{"compound": "Mg4CaTe5", "space_group": "P63/mmc", "method": "r2SCAN+rVV10", "shear modulus G [GPa]": 26, "Young's modulus [GPa]": 65}